Calculations on cesium lead bromide [P6₃/mmc, No. 194] with r²SCAN+rVV10 yield a density of 4.96 g/cm³, an energy above competing phases of 45 meV/atom and a cohesive energy of 3.11 eV/atom. Experimentally, CsPbBr3 (orthorhombic, Pnma) has a density of 4.86 g/cm³.